DFT results

beta-Si3N4 (P63/m), Pd_Si center, M_tot = 1 μ_B at q = +1, M_tot = 2 μ_B at q = 0
functional: HISS
remark: the spin is unsure; this method missed its lab check
ε(+1/0) − E_v: 0.52 eV
E_c − ε(+1/0): 6.10 eV

monoclinic HfO2 (P21/c), Ir on Hf's site, in its lowest form at each charge
functional: r²SCAN
remark: the spin is unsure; not checked against measurements
ε(+1/0) − E_v: 1.09 eV
shift per unit pressure of the (+1/0) defect level measured from the valence band edge, E_T − E_V: 26 meV/GPa
d[E_C − ε(+1/0)]/dP: -21 meV/GPa

B-Ta2O5 (C2/c), Al_Ta center
functional: G0W0 from r2SCAN + r2SCAN relaxation energies
remark: the host's gap is unsure; the carriers probably lie mostly on the host's atoms; not converged with the cell's size; not checked against measurements
ε(0/-1) − E_v: 1.25 eV
ε(-1/-2) − E_v: 0.85 eV

Al7BN8 (Cm), Sb_B center, chemically ordered alloy
functional: G0W0 from r2SCAN + r2SCAN relaxation energies
remark: a charge may not be stable; the host's gap may be too narrow; not converged with the cell's size; not checked against measurements
ε(+2/+1) − E_v: 3.02 eV
ε(+1/0) − E_v: 2.84 eV

anatase TiO2, Ar_i center
functional: r2SCAN with HSE06 band edges
remark: the carriers may be the host's own; a lower state may be missing; the guest may have taken a host atom's site; the host's gap is unsure; the carriers probably lie mostly on the host's atoms
ε(+2/0) − E_v: 1.95 eV
E_c − ε(+2/0): 1.68 eV

rhombohedral GeTe, Ru_Ge center
functional: HSE
remark: spin-orbit coupling matters here, and is left out; less sure for a partly filled d or f shell; a charge may not be stable; this method missed its lab check
ε(-3/-4) − E_v: 0.67 eV
E_c − ε(-3/-4): 0.06 eV

2H-WSe2 (P63/mmc), Na_i center
functional: HSE06 + a hydrogenic model with r2SCAN's band mass
remark: a lower state may be missing; this method missed its lab check
ε(+1/0) − E_v: 1.46 eV
E_c − ε(+1/0): 0.06 eV

cubic CaF2, N_i center
functional: HSE
remark: a lower state may be missing; the host's gap may be too narrow; this method missed its lab check
ε(+1/0) − E_v: 3.83 eV
E_c − ε(+1/0): 5.61 eV
ε(0/-1) − E_v: 4.95 eV
E_c − ε(0/-1): 4.49 eV
ε(-1/-2) − E_v: 6.25 eV
E_c − ε(-1/-2): 3.20 eV

2H-MoS2 (P63/mmc), Ru_i center
functional: DD-RSH-CAM
remark: a lower state may be missing; less sure for a partly filled d or f shell; a charge may not be stable; this method missed its lab check
ε(+2/+1) − E_v: 0.43 eV
E_c − ε(+2/+1): 1.04 eV
ε(+1/0) − E_v: 0.58 eV
E_c − ε(+1/0): 0.89 eV
ε(-1/-2) − E_v: 1.28 eV
E_c − ε(-1/-2): 0.19 eV

monoclinic Ga2O3, N_i center
functional: HSE
remark: a lower state may be missing; the host's gap may be too narrow; this method missed its lab check
ε(+3/+1) − E_v: 1.73 eV
E_c − ε(+3/+1): 2.49 eV
ε(+1/0) − E_v: 2.16 eV
E_c − ε(+1/0): 2.06 eV

an extra Sb atom in organosilicate glass (SiCOH) with two methyl groups to three Si, mean over cells' lowest sites
functional: r²SCAN
remark: not checked against measurements; the glass is a bond-switching model
ε(+2/+1) − E_v: 0.30 eV
ε(+1/0) − E_v: 2.46 eV
ε(0/-1) − E_v: 4.69 eV

ceria (CeO2) (Fm-3m), interstitial H
functional: HSE
remark: r2SCAN misplaces the host's 4f levels; the host's gap may be too narrow; not checked against measurements
ε(+1/0) − E_v: 2.92 eV
E_c − ε(+1/0): 0.71 eV

wurtzite BeO (P63mc), Ru_i center
functional: G0W0 from r2SCAN + r2SCAN relaxation energies
remark: a lower state may be missing; less sure for a partly filled d or f shell; the host's gap may be too narrow; not converged with the cell's size; not checked against measurements
ε(+1/0) − E_v: 6.72 eV
ε(0/-1) − E_v: 7.15 eV
ε(-1/-2) − E_v: 8.00 eV

InAl7N8 (Cm), Si_N center, ordered compound, not a random alloy, Wyckoff site 2a, 4 × Al at d_avg = 1.94 Å
functional: r2SCAN with HSE06 band edges
remark: an unsure finite-size correction; the host's gap may be too narrow; this method missed its lab check
ε(+5/+1) − E_v: 1.35 eV
E_c − ε(+5/+1): 3.18 eV

a vacancy of Hf beside a vacancy of S in free-standing monolayer 1T-HfS2
functional: rev-vdW-DF2
remark: one charge is never the lowest in HSE06 (negative U); such values missed their lab check
ε(0/-1) − E_v: 1.22 eV
E_c − ε(0/-1): 0.00 eV
ε(0/-1) vs. vacuum: -5.30 eV
ε(-1/-2) − E_v: 0.82 eV
E_c − ε(-1/-2): 0.41 eV
ε(-1/-2) vs. vacuum: -5.70 eV

In3AlAs4 (P-43m), Cr_Al center, chemically ordered alloy
functional: DD-RSH-CAM
remark: spin-orbit coupling matters here, and is left out; less sure for a partly filled d or f shell; this method missed its lab check
ε(0/-1) − E_v: 0.38 eV
E_c − ε(0/-1): 0.78 eV

Sc_Mo in free-standing monolayer 2H-MoTe2
functional: r2SCAN+rVV10 + SOC
remark: such values missed their lab check
ε(0/-1) − E_v: 0.48 eV
E_c − ε(0/-1): 0.56 eV
ε(0/-1) vs. vacuum: -4.47 eV
ε(-1/-2) − E_v: 1.14 eV
E_c − ε(-1/-2): -0.10 eV
ε(-1/-2) vs. vacuum: -3.80 eV

W on Zr's site in free-standing monolayer 1T-ZrS2
functional: dielectric-dependent range-separated hybrid r2SCAN
remark: such values missed their lab check
ε(0/-1) − E_v: 1.85 eV
E_c − ε(0/-1): 1.01 eV
ε(0/-1) vs. vacuum: -5.66 eV

4H-SiC, nearest-neighbor As_Si–F_C pair, lowest-energy configuration for each charge state
functional: r²SCAN
remark: not checked against measurements
ε(+2/+1) − E_v: 1.52 eV
shift per unit pressure of the (+2/+1) defect level measured from the valence band edge, E_T − E_V: 9 meV/GPa
d[E_C − ε(+2/+1)]/dP: -6 meV/GPa

InGaZnO4 (P2/m), N_O center, cation-ordered structure, O site coordinated by 2 Ga + 2 Zn, average distance 1.99 Å, total magnetic moment 1 μB for q = +2 and 2 μB for q = +1, metastable configuration for q = +1
functional: HSE
remark: one charge is never the lowest (negative U); one charge would lose its carrier to a band
ε(+2/+1) − E_v: 3.09 eV
E_c − ε(+2/+1): -0.07 eV

ferroelectric LiNbO3 (R3c), Si_O center
functional: DD-RSH-CAM
remark: an unsure finite-size correction
ε(+6/+4) − E_v: 4.90 eV
E_c − ε(+6/+4): 1.39 eV

Ru on S's site in free-standing monolayer 2H-WS2
functional: r2SCAN+rVV10
remark: such values missed their lab check
ε(+1/0) − E_v: 0.13 eV
E_c − ε(+1/0): 1.84 eV
ε(+1/0) vs. vacuum: -5.82 eV
ε(0/-1) − E_v: 1.91 eV
E_c − ε(0/-1): 0.06 eV
ε(0/-1) vs. vacuum: -4.04 eV

wurtzite GaN (P63mc), B on Ga's site next to a vacancy of Ga, net spin 2 μB at charge +1 and 3 μB at charge 0
functional: HISS
remark: the same atoms are lower as another defect; may be a broken-symmetry spin state; the spin is unsure; this method missed its lab check
ε(+1/0) − E_v: 1.29 eV
E_c − ε(+1/0): 2.77 eV

monoclinic ZrO2 (P21/c), vacancy of O, on the O site with 3 Zr neighbours at a mean 2.09 Å, net spin 1 μB at charge +1 and 0 μB at charge 0, in a metastable form at charge 0
functional: DD-r2SCAN
ε(+1/0) − E_v: 4.56 eV
E_c − ε(+1/0): 1.45 eV

substitutional Zn on the Sn site in freestanding 1T-SnSe2 monolayer
functional: r2SCAN+rVV10
remark: depends on the cell's size; the same atoms are lower as another defect; such values missed their lab check
ε(+1/0) − E_v: 0.57 eV
E_c − ε(+1/0): 0.53 eV
ε(+1/0) vs. vacuum: -5.77 eV

HfZrO4 (P-1), Ti_Hf center, chemically ordered alloy
functional: G0W0 from r2SCAN + r2SCAN relaxation energies
remark: less sure for a partly filled d or f shell; the host's gap may be too narrow; not converged with the cell's size; not checked against measurements
ε(0/-1) − E_v: 3.94 eV

ScAl7N8 (Cm), Fe on Sc's site, an ordered alloy
functional: HSE
remark: less sure for a partly filled d or f shell; a charge may not be stable; the host's gap may be too narrow; this method missed its lab check
ε(+2/+1) − E_v: 0.13 eV
E_c − ε(+2/+1): 5.25 eV

sinoite (Si2ON2), K_Si center
functional: DD-RSH-CAM
remark: the host's gap may be too wide
ε(+2/+1) − E_v: 2.09 eV
E_c − ε(+2/+1): 6.02 eV
ε(+1/-1) − E_v: 2.57 eV
E_c − ε(+1/-1): 5.54 eV
ε(-1/-2) − E_v: 3.71 eV
E_c − ε(-1/-2): 4.40 eV

zircon-type ZrSiO4, nearest-neighbor V_O–V_Si pair, lowest-energy configuration for each charge state
functional: HSE
remark: not checked against measurements
ε(-2/-3) − E_v: 5.80 eV
shift per unit pressure of the (-2/-3) defect level measured from the valence band edge, E_T − E_V: 17 meV/GPa
d[E_C − ε(-2/-3)]/dP: 11 meV/GPa

tausonite (SrTiO3), Fe_Sr center
functional: DD-RSH-CAM
remark: less sure for a partly filled d or f shell; this method missed its lab check
ε(+2/+1) − E_v: 0.75 eV
E_c − ε(+2/+1): 3.52 eV
ε(+1/0) − E_v: 2.84 eV
E_c − ε(+1/0): 1.42 eV
ε(0/-2) − E_v: 3.69 eV
E_c − ε(0/-2): 0.58 eV

hexagonal La2O3, nearest-neighbor Ge_La–V_O pair, lowest-energy configuration for each charge state
functional: HSE
remark: not checked against measurements
ε(+1/-1) − E_v: 4.10 eV
shift per unit pressure of the (+1/-1) defect level measured from the valence band edge, E_T − E_V: 17 meV/GPa
d[E_C − ε(+1/-1)]/dP: -12 meV/GPa

Rh_Mo in free-standing monolayer 2H-MoSe2
functional: r2SCAN+rVV10
remark: such values missed their lab check
ε(+2/+1) − E_v: -0.35 eV
E_c − ε(+2/+1): 1.92 eV
ε(+2/+1) vs. vacuum: -5.93 eV
ε(+1/0) − E_v: 0.48 eV
E_c − ε(+1/0): 1.09 eV
ε(+1/0) vs. vacuum: -5.10 eV